Simulation summary

reaction Cu(Me-amd)* → Cu(CH3NC(CH3)NCH2)* + H* on Al-terminated θ-CuAl2(001) precovered with 2.7 CH3CH(CH2)CH3 per nm², 1.46 nm² cell, Me-amd: N,N'-dimethylacetamidinate; rev-vdW-DF2 (remark: this method missed its lab check on clean surfaces' barriers; the surface itself rearranges; the layer rearranges into a higher form than its reference, and a lower one may exist; the search may have missed a lower arrangement of the layer); energy barrier for the surface reaction from the adsorbed initial state 0.91 eV; transition-state energy referenced to the vapor-phase reactant -3.50 eV; ΔΔE_TS (covered − clean, each vs. gas phase) 0.23 eV
the reaction HCOOH* → HCO* + OH* on Rh(111) precovered with 1.9 (MeCp) per nm², 1.57 nm² cell; rev-vdW-DF2 (remark: this method missed its lab check on clean surfaces' barriers); energy barrier for the surface reaction from the adsorbed initial state 0.35 eV; reverse activation barrier from the separately adsorbed products 0.55 eV